According to DFT-r2SCAN, a (123) slab of Sr3Mg2In9 (Immm) has a WF of 3.72 eV.
At the DFT-r2SCAN level, a (11-28) slab of DyPtAs (P63/mmc) shows a WF of 3.98 eV.
According to DFT-r2SCAN, a (212) slab of Ni2PtGa (P4/mmm) has a WF of 4.66 eV.
At the DFT-r2SCAN level, a (100) slab of bismuth iridate pyrochlore shows a WF of 4.74 eV.